Computed values

formula; symmetry; theory; highest magnetic moment on any atom [μB]; magnetization [T]; energy advantage of parallel spin alignment over the best alternative arrangement [meV per magnetic atom]
Mg3NiO4; Pm-3m; DFT-HSE06; 1.67; 0.00; -135